Relaxed structures from a DFT study of these cases:
- NH3 adsorbed on a full inhibitor layer of aniline (bound by aniline → C6H6N* + ½ H2; 2.7 per nm²) on bare W(110)
- the reaction C6H6N* + NH3 → aniline + NH2* at a full inhibitor layer of aniline (bound by aniline → C6H6N* + ½ H2; 2.7 per nm²) on bare W(110)

They can include metastable forms and reference structures, such as a clean host or a free molecule. Learned potentials proposed many of the starting structures, and made any amorphous part.

A slab (C24H27N5W84), relaxed in r2SCAN+rVV10 with the first 42 atoms held:
140
Lattice="12.9382 0 0 -5.9863 11.47 0 0 0 27.5" pbc="T T F"
W 3.862 0.273 6
W 11.586 0.819 6
W 6.373 1.365 6
W 1.159 1.912 6
W 8.883 2.458 6
W 3.669 3.004 6
W -1.545 3.55 6
W 6.179 4.096 6
W 0.965 4.643 6
W 8.69 5.189 6
W 3.476 5.735 6
W -1.738 6.281 6
W 5.986 6.827 6
W 0.772 7.374 6
W 8.497 7.92 6
W 3.283 8.466 6
W -1.931 9.012 6
W 5.793 9.558 6
W 0.579 10.104 6
W -4.635 10.651 6
W 3.09 11.197 6
W 0 0 8.235
W 7.724 0.546 8.235
W 2.51 1.092 8.235
W 10.235 1.639 8.235
W 5.021 2.185 8.235
W -0.193 2.731 8.235
W 7.531 3.277 8.235
W 2.317 3.823 8.235
W 10.042 4.37 8.235
W 4.828 4.916 8.235
W -0.386 5.462 8.235
W 7.338 6.008 8.235
W 2.124 6.554 8.235
W -3.09 7.101 8.235
W 4.635 7.647 8.235
W -0.579 8.193 8.235
W 7.145 8.739 8.235
W 1.931 9.285 8.235
W -3.283 9.832 8.235
W 4.441 10.378 8.235
W -0.772 10.924 8.235
W 3.871 0.272 10.445
W 0.759 7.402 10.433
W 3.287 8.452 10.444
W 0.59 10.107 10.432
W 3.114 11.17 10.419
W 11.592 0.84 10.461
W 6.351 1.363 10.464
W 1.153 1.915 10.527
W 8.889 2.463 10.48
W 3.638 3.012 10.48
W -1.55 3.553 10.453
W 6.199 4.077 10.459
W 0.964 4.647 10.495
W 8.695 5.185 10.479
W 3.46 5.744 10.486
W -1.754 6.291 10.479
W 5.996 6.819 10.46
W 8.493 7.921 10.493
W -1.934 9.022 10.485
W 5.808 9.554 10.517
W -4.628 10.654 10.506
W 7.851 0.531 12.585
W 10.258 1.714 12.605
W 4.846 4.865 12.633
W -0.389 5.518 12.559
W -0.603 8.245 12.629
W -3.283 9.802 12.645
W 4.406 10.417 12.58
W 2.631 1.067 12.698
W 5.034 2.157 12.652
W -0.179 2.771 12.686
W 7.511 3.279 12.713
W 9.988 4.368 12.672
W 7.3 5.995 12.653
W 2.068 6.565 12.66
W -3.038 7.11 12.721
W 4.622 7.631 12.713
W 7.097 8.735 12.704
W 1.924 9.242 12.671
W -0.688 10.93 12.704
W 12.789 0.012 12.829
W 2.277 3.903 12.857
N 6.294 2.153 14.363
N 2.68 5.568 14.412
N 0.997 3.128 14.462
N 9.939 5.702 14.457
C 6.634 0.754 14.552
C 4.054 5.992 14.566
C -5.097 10.386 14.629
C -3.746 11.054 14.586
C 8.05 0.476 14.745
C 1.006 1.727 14.692
C 2.469 10.534 14.67
C 2.285 1.046 14.815
C 5.004 4.918 14.816
C 5.815 7.704 14.815
C 0.089 9.818 14.763
C -0.367 11.204 14.846
C 6.421 5.279 14.853
H 9.035 5.467 14.854
C 6.843 6.65 14.877
C 4.404 7.372 14.871
C 1.515 9.462 14.85
C -0.23 1.075 15.016
H -0.737 7.044 15.039
H 7.888 9.357 14.993
H 3.493 10.34 15.014
H -2.962 10.509 15.121
C 6.675 11.136 15.074
H 6.046 2.64 15.225
H 0.607 3.683 15.22
H -0.597 9.092 15.202
H 8.663 1.188 15.292
H 11.859 1.678 15.318
H 7.091 4.555 15.309
H 2.172 5.507 15.295
H 6.063 8.632 15.316
H 4.643 4.057 15.373
C -2.028 5.387 15.437
H 7.75 6.888 15.423
H 3.703 8.011 15.395
H 2.996 1.461 15.525
H 1.779 8.613 15.474
H 5.832 10.633 15.529
H -1.224 11.465 15.459
C -0.867 6.142 15.625
H 9.8 3.687 16.138
C 10.698 4.281 16.28
C 0.067 5.787 16.599
H 0.951 6.396 16.755
H 4.168 5.888 17.071
C -1.312 3.933 17.247
C -0.141 4.678 17.407
N 3.389 5.994 17.715
H -1.497 3.072 17.88
H 3.505 6.902 18.15
H 0.59 4.41 18.159
H 3.524 5.307 18.448

A slab (C24H27N5W84), relaxed in r2SCAN+rVV10 with the first 42 atoms held:
140
Lattice="12.9382 0 0 -5.9863 11.47 0 0 0 27.5" pbc="T T F"
W 3.862 0.273 6
W 11.586 0.819 6
W 6.373 1.365 6
W 1.159 1.912 6
W 8.883 2.458 6
W 3.669 3.004 6
W -1.545 3.55 6
W 6.179 4.096 6
W 0.965 4.643 6
W 8.69 5.189 6
W 3.476 5.735 6
W -1.738 6.281 6
W 5.986 6.827 6
W 0.772 7.374 6
W 8.497 7.92 6
W 3.283 8.466 6
W -1.931 9.012 6
W 5.793 9.558 6
W 0.579 10.104 6
W -4.635 10.651 6
W 3.09 11.197 6
W 0 0 8.235
W 7.724 0.546 8.235
W 2.51 1.092 8.235
W 10.235 1.639 8.235
W 5.021 2.185 8.235
W -0.193 2.731 8.235
W 7.531 3.277 8.235
W 2.317 3.823 8.235
W 10.042 4.37 8.235
W 4.828 4.916 8.235
W -0.386 5.462 8.235
W 7.338 6.008 8.235
W 2.124 6.554 8.235
W -3.09 7.101 8.235
W 4.635 7.647 8.235
W -0.579 8.193 8.235
W 7.145 8.739 8.235
W 1.931 9.285 8.235
W -3.283 9.832 8.235
W 4.441 10.378 8.235
W -0.772 10.924 8.235
W 3.871 0.272 10.445
W 0.76 7.403 10.435
W 3.287 8.452 10.445
W 0.591 10.108 10.432
W 3.114 11.17 10.419
W 11.591 0.84 10.462
W 6.351 1.363 10.464
W 1.153 1.915 10.528
W 8.889 2.462 10.48
W 3.636 3.012 10.479
W -1.549 3.552 10.453
W 6.199 4.076 10.458
W 0.963 4.647 10.496
W 8.696 5.184 10.477
W 3.459 5.744 10.484
W -1.753 6.291 10.479
W 5.996 6.821 10.46
W 8.494 7.921 10.494
W -1.934 9.022 10.485
W 5.809 9.554 10.518
W -4.629 10.653 10.508
W 7.852 0.532 12.587
W 10.259 1.713 12.605
W 4.844 4.868 12.623
W -0.388 5.517 12.56
W 7.3 5.994 12.645
W -0.605 8.244 12.631
W -3.282 9.8 12.644
W 4.405 10.416 12.58
W 2.629 1.067 12.7
W 5.031 2.159 12.652
W -0.175 2.77 12.69
W 7.509 3.278 12.713
W 9.987 4.365 12.671
W 2.071 6.564 12.664
W -3.034 7.11 12.721
W 4.621 7.632 12.712
W 7.097 8.731 12.71
W 1.924 9.241 12.674
W -0.688 10.932 12.703
W 12.786 0.01 12.829
W 2.279 3.902 12.859
N 6.286 2.144 14.365
N 2.688 5.558 14.417
C 6.626 0.743 14.549
N 1.002 3.131 14.477
N 9.906 5.703 14.452
C 4.061 5.983 14.585
C -5.109 10.387 14.628
C -3.757 11.051 14.585
C 8.043 0.47 14.748
C 1.002 1.73 14.701
C 0.09 9.803 14.747
C 2.467 10.531 14.678
C 2.279 1.042 14.817
C 5.028 4.925 14.807
C 6.439 5.298 14.848
H 8.987 5.485 14.819
C 5.804 7.716 14.819
C -0.373 11.189 14.842
C 6.844 6.674 14.872
C 4.399 7.365 14.876
C 1.517 9.455 14.851
C -0.236 1.08 15.017
H -0.653 6.867 15.016
H 7.872 9.358 14.994
H 3.491 10.34 15.025
H -2.973 10.502 15.118
C 6.664 11.14 15.072
H 6.054 2.631 15.232
H 0.575 3.686 15.217
H -0.594 9.065 15.175
H 8.651 1.185 15.296
H 11.854 1.684 15.323
H 4.691 4.033 15.323
H 7.113 4.582 15.313
H 2.173 5.488 15.294
H 6.04 8.643 15.326
H 7.751 6.921 15.415
H 3.693 8 15.397
H 2.998 1.446 15.526
C -2.112 5.36 15.467
H 1.78 8.609 15.477
H 5.821 10.64 15.53
H -1.226 11.443 15.465
C -0.891 6.018 15.651
H 9.559 3.789 16.202
C 10.498 4.315 16.348
H 2.769 3.654 16.657
C -0.025 5.632 16.673
H 0.903 6.17 16.828
H 3.974 4.532 17.309
C -1.575 3.936 17.361
N 2.991 4.304 17.405
C -0.353 4.588 17.528
H 11.086 3.125 18.025
H 2.889 3.793 18.274
H 0.325 4.304 18.321

A slab (C24H24N4W84), relaxed in r2SCAN+rVV10 with the first 42 atoms held:
136
Lattice="12.9382 0 0 -5.9863 11.47 0 0 0 27.5" pbc="T T F"
W 3.862 0.273 6
W 11.586 0.819 6
W 6.373 1.365 6
W 1.159 1.912 6
W 8.883 2.458 6
W 3.669 3.004 6
W -1.545 3.55 6
W 6.179 4.096 6
W 0.965 4.643 6
W 8.69 5.189 6
W 3.476 5.735 6
W -1.738 6.281 6
W 5.986 6.827 6
W 0.772 7.374 6
W 8.497 7.92 6
W 3.283 8.466 6
W -1.931 9.012 6
W 5.793 9.558 6
W 0.579 10.104 6
W -4.635 10.651 6
W 3.09 11.197 6
W 0 0 8.235
W 7.724 0.546 8.235
W 2.51 1.092 8.235
W 10.235 1.639 8.235
W 5.021 2.185 8.235
W -0.193 2.731 8.235
W 7.531 3.277 8.235
W 2.317 3.823 8.235
W 10.042 4.37 8.235
W 4.828 4.916 8.235
W -0.386 5.462 8.235
W 7.338 6.008 8.235
W 2.124 6.554 8.235
W -3.09 7.101 8.235
W 4.635 7.647 8.235
W -0.579 8.193 8.235
W 7.145 8.739 8.235
W 1.931 9.285 8.235
W -3.283 9.832 8.235
W 4.441 10.378 8.235
W -0.772 10.924 8.235
W -1.557 3.557 10.441
W 0.765 7.399 10.436
W 3.288 8.449 10.444
W 0.589 10.106 10.434
W 3.117 11.167 10.417
W 3.868 0.258 10.458
W 11.592 0.84 10.462
W 6.348 1.364 10.46
W 1.159 1.924 10.505
W 8.892 2.465 10.471
W 3.639 3.005 10.492
W 6.202 4.077 10.459
W 0.967 4.648 10.492
W 8.693 5.19 10.479
W 3.461 5.741 10.491
W -1.754 6.293 10.477
W 5.997 6.824 10.471
W 8.491 7.925 10.506
W -1.93 9.02 10.48
W 5.802 9.548 10.508
W -4.628 10.648 10.503
W 7.853 0.539 12.549
W 10.247 1.725 12.613
W 4.846 4.849 12.629
W -0.385 5.511 12.563
W -0.599 8.236 12.622
W 4.403 10.403 12.569
W 12.845 0.084 12.696
W 2.633 1.06 12.716
W 5.051 2.143 12.657
W -0.203 2.796 12.666
W 7.513 3.284 12.713
W 9.994 4.37 12.673
W 7.302 6.005 12.663
W 2.083 6.557 12.666
W -3.038 7.105 12.724
W 4.63 7.626 12.733
W 1.929 9.233 12.676
W -3.333 9.793 12.712
W -0.68 10.917 12.711
W 7.123 8.765 12.756
W 2.256 3.869 12.858
N 6.363 2.165 14.353
N 0.971 2.911 14.444
N 2.664 5.54 14.425
C 6.739 0.78 14.544
N -2.966 5.693 14.456
C 1.095 1.487 14.619
C 4.048 5.941 14.59
C 2.567 10.558 14.61
C 8.159 0.507 14.703
C -3.473 10.929 14.694
C 2.42 0.93 14.849
C 4.979 4.851 14.812
C 6.404 5.174 14.826
C 5.866 7.606 14.806
C 1.612 9.49 14.849
C 0.188 9.85 14.793
C -4.691 10.063 14.773
C -0.259 11.235 14.846
C -0.066 0.699 14.942
H 9.082 5.448 14.877
C 6.867 6.53 14.871
C 4.439 7.316 14.881
H 3.602 10.362 14.938
C 6.971 10.762 14.954
H -0.839 7.196 15.079
H 8.793 1.213 15.237
H 6.094 2.637 15.218
H -2.622 10.494 15.209
H 11.97 1.196 15.278
H 0.638 3.411 15.266
H 7.065 4.43 15.261
H 2.118 5.512 15.285
H 6.154 8.507 15.33
H -0.489 9.135 15.259
H 4.61 3.984 15.351
C -1.958 5.411 15.411
H 3.776 7.968 15.438
H -4.561 9.187 15.406
H 6.139 10.235 15.4
H 4.896 0.045 15.486
H 3.069 1.448 15.55
H 7.762 6.741 15.451
H 1.894 8.658 15.485
C -0.867 6.259 15.619
H 10.03 3.595 16.05
C -2.064 4.26 16.211
C 0.1 5.955 16.58
H 0.91 6.658 16.753
C -1.104 3.962 17.162
C -0.004 4.805 17.349
H -1.208 3.068 17.766
H 0.739 4.577 18.104

A slab (C18H20N4W84), relaxed in r2SCAN+rVV10 with the first 42 atoms held:
126
Lattice="12.9382 0 0 -5.9863 11.47 0 0 0 27.5" pbc="T T F"
W 3.862 0.273 6
W 11.586 0.819 6
W 6.373 1.365 6
W 1.159 1.912 6
W 8.883 2.458 6
W 3.669 3.004 6
W -1.545 3.55 6
W 6.179 4.096 6
W 0.965 4.643 6
W 8.69 5.189 6
W 3.476 5.735 6
W -1.738 6.281 6
W 5.986 6.827 6
W 0.772 7.374 6
W 8.497 7.92 6
W 3.283 8.466 6
W -1.931 9.012 6
W 5.793 9.558 6
W 0.579 10.104 6
W -4.635 10.651 6
W 3.09 11.197 6
W 0 0 8.235
W 7.724 0.546 8.235
W 2.51 1.092 8.235
W 10.235 1.639 8.235
W 5.021 2.185 8.235
W -0.193 2.731 8.235
W 7.531 3.277 8.235
W 2.317 3.823 8.235
W 10.042 4.37 8.235
W 4.828 4.916 8.235
W -0.386 5.462 8.235
W 7.338 6.008 8.235
W 2.124 6.554 8.235
W -3.09 7.101 8.235
W 4.635 7.647 8.235
W -0.579 8.193 8.235
W 7.145 8.739 8.235
W 1.931 9.285 8.235
W -3.283 9.832 8.235
W 4.441 10.378 8.235
W -0.772 10.924 8.235
W 5.996 6.813 10.45
W 0.754 7.402 10.444
W 3.281 8.461 10.439
W 0.584 10.114 10.444
W 3.12 11.184 10.433
W 3.853 0.292 10.471
W 11.605 0.834 10.481
W 6.344 1.361 10.471
W 1.177 1.931 10.483
W 8.88 2.45 10.485
W 3.648 3.027 10.464
W -1.542 3.537 10.487
W 6.194 4.069 10.46
W 0.963 4.648 10.49
W 8.698 5.175 10.482
W 3.459 5.76 10.471
W -1.746 6.284 10.482
W 8.496 7.917 10.492
W -1.94 9.029 10.492
W 5.792 9.538 10.49
W -4.634 10.64 10.486
W 7.863 0.534 12.588
W 2.529 1.13 12.621
W 4.856 4.869 12.639
W -0.39 5.475 12.613
W 7.286 5.988 12.635
W 2.084 6.581 12.641
W -0.602 8.235 12.629
W -3.315 9.801 12.643
W 4.473 10.418 12.585
W 6.976 11.418 12.601
W 10.294 1.676 12.736
W 5.004 2.163 12.665
W -0.176 2.769 12.729
W 7.493 3.265 12.703
W 2.294 3.838 12.72
W 9.964 4.395 12.659
W -3.036 7.12 12.733
W 4.626 7.631 12.703
W 7.108 8.726 12.707
W 1.944 9.26 12.665
W -0.738 10.923 12.742
N 6.273 2.124 14.367
N 11.533 2.22 14.433
N 2.723 5.535 14.351
C 6.613 0.722 14.547
N 9.899 5.696 14.451
C 4.092 5.988 14.564
C 8.042 0.468 14.743
H -0.446 6.498 14.709
C 2.483 10.535 14.687
C 5.047 4.923 14.818
H 8.971 5.543 14.824
C 5.856 7.711 14.772
C 1.544 9.452 14.847
C 0.112 9.777 14.757
C 6.458 5.292 14.87
C 6.874 6.656 14.872
C 4.437 7.382 14.855
C -0.366 11.156 14.873
H 11.832 1.437 15.006
H 11.305 2.997 15.048
H 3.511 10.359 15.03
H 6.041 2.609 15.234
H 2.198 5.32 15.195
H 6.137 8.675 15.197
H -0.557 9.02 15.176
H 8.629 1.189 15.307
H 7.134 4.563 15.311
H 4.687 4.056 15.364
H 7.786 6.923 15.394
H 3.751 8.019 15.399
C -2.146 5.421 15.507
C -0.808 5.825 15.506
H 1.821 8.595 15.453
H -1.237 11.391 15.474
H 9.295 4.345 16.614
C 10.328 4.682 16.607
C 0.021 5.529 16.583
H 1.032 5.921 16.599
C -1.771 4.37 17.667
C -0.446 4.796 17.666
H 10.78 3.797 18.501
H 0.204 4.575 18.502
